First-principles data

Crystal, Space group, Case, Functional, Remark, Result
β-gallium(III) oxide, -, "Nb-for-Ga substitution, 4i lattice site, nearest-neighbour shell of 6 O atoms, mean separation 2.00 Å", DFT-HSE06, a lower state may be missing; a further charge may be stable, "maximum stable charge state, q_max 2 e; lowest stable charge state 0.00 e"
monoclinic arsenic selenide, "C2/m, #12", "Si-for-Se substitution, 4i lattice site, nearest-neighbour shell of 3 As atoms, mean separation 2.64 Å", DFT-HSE06, a further charge may be stable; this method missed its lab check, "maximum stable charge state, q_max 0.00 e; lowest stable charge state -2 e"
triclinic ordered Hf0.5Zr0.5O2, "P-1, #2", "Ta-for-Hf substitution, alloy with an ordered atomic arrangement", r2SCAN with HSE06 band edges, this method missed its lab check, "maximum stable charge state, q_max 1 e; lowest stable charge state -1 e"
zinc-blende Ge0.5Si0.5, -, As-for-Ge substitution, r2SCAN with HSE06 band edges, a further charge may be stable; this method missed its lab check, "maximum stable charge state, q_max 1 e; lowest stable charge state 0.00 e"
2H-tungsten diselenide, -, Na-for-W substitution, DFT-HSE06, -, "maximum stable charge state, q_max 0.00 e; lowest stable charge state -2 e"
orthorhombic zirconium dioxide, "Pca21, #29", Hf-for-Zr substitution, DD-RSH-CAM, the carriers may be the host's own; a charge may not be stable, "maximum stable charge state, q_max 2 e"
germanium, -, Mg in an interstitial position, DD-RSH-CAM, a lower state may be missing; a further charge may be stable; this method missed its lab check, "maximum stable charge state, q_max 2 e; lowest stable charge state 0.00 e"
sinoite (disilicon dinitride oxide), -, F in an interstitial position, r2SCAN with HSE06 band edges, a lower state may be missing, "maximum stable charge state, q_max 1 e; lowest stable charge state -1 e"
orthorhombic silicon carbodiimide nitride, "Aea2, #41", B in an interstitial position, DFT-HSE06, a lower state may be missing; a further charge may be stable; this method missed its lab check, "maximum stable charge state, q_max 3 e"
cubic SrTiO3, Pm-3m, Na on Ti's site, r2SCAN with HSE06 band edges, a further charge may be stable, "maximum stable charge state, q_max 0.00 e; lowest stable charge state -3 e"
sapphire (aluminum oxide), -, Mo-for-Al substitution, DD-RSH-CAM, a further charge may be stable, "maximum stable charge state, q_max 3 e"
ferroelectric orthorhombic hafnia, -, C-for-Hf substitution, DD-RSH-CAM, a further charge may be stable; the carriers may be the host's own; a charge may not be stable, "maximum stable charge state, q_max 4 e"
wurtzite BeO, P63mc, "vanadium (V, which isn't a vacancy) on Be's site", DFT-HSE06, this method missed its lab check, "maximum stable charge state, q_max 3 e; lowest stable charge state -3 e"
4H-silicon carbide, "P63mc, #186", "Gd-for-Si substitution, Wyckoff 2a site, 4-fold coordinated by C, mean neighbour distance 1.88 Å", DD-RSH-CAM, this method missed its lab check, "maximum stable charge state, q_max 1 e; lowest stable charge state -1 e"
Al7BN8, Cm, "interstitial C, an ordered alloy", DD-RSH-CAM, a lower state may be missing; this method missed its lab check, "maximum stable charge state, q_max 4 e; lowest stable charge state -2 e"
wurtzite cadmium selenide, "P63mc, #186", Ge-for-Se substitution, DFT-HSE06, a further charge may be stable, "maximum stable charge state, q_max 4 e; lowest stable charge state -1 e"